First-principles data

We ran HSE on interstitial Ag (Ag_i) in m-hafnia (charge +2, spin 1/2, about Ci symmetry, nucleus: Hf with 7 O at 2.03 to 2.25 Å and 1 Ag at 2.59 Å, 2.59 Å from the atom with the most spin, mean of 2 alike) (remark: hardly checked against measurements for such a metal; the isotropic part lacks core polarization) and found that its isotropic hyperfine coupling constant of ¹⁷⁷Hf is -9.37 MHz and its ¹⁷⁷Hf anisotropic hyperfine parameter b (A∥ = a + 2b) is -0.60 MHz.